With r²SCAN, with independent particles, we obtain for NaLi3Ag2Sb2 (P-4m2) (gap: own, wavelength: 365, period: 100, width: 30, height: 150) a n (film, λ = 365 nm) of 3.98 and a thin-film extinction coefficient (k) at λ = 365 nm of 2.65.
Calculations on Hf5Ir3B (P63/mcm) (gap: HSE06, wavelength: 365, period: 100, width: 30, height: 150) with PBEsol, with independent particles yield a n (film, λ = 365 nm) of 2.71 and a thin-film extinction coefficient (k) at λ = 365 nm of 2.79.